At the rev-vdW-DF2 level, SiMe2(NMe2)2 adsorbed on bare RuAl(110) (coverage 1.00 per nm², intact) shows a length of the shortest adsorbate-to-surface N-Ru bond of 2.36 angstrom.

According to harmonic transition-state theory on r2SCAN+rVV10//rev-vdW-DF2, the reaction Ir(acac)(CO)2* → Ir(CO)2* + acac* on Ir(111) precovered with 7.4 Si per nm² (1.61 nm² cell, acac: acetylacetonate) (remark: the same calculation in rev-vdW-DF2 missed its lab check on clean surfaces' barriers; may be too fast, as any rise to the separated fragments isn't counted) has a log10(k_1/s⁻¹), forward step, T = 200 °C of 6.1, a log10(k_1/s⁻¹), forward step, T = 300 °C of 7.7, a log10(k_1/s⁻¹), forward step, T = 400 °C of 8.8 and a base-10 logarithm of the reactive sticking coefficient at 300 °C of 0.0.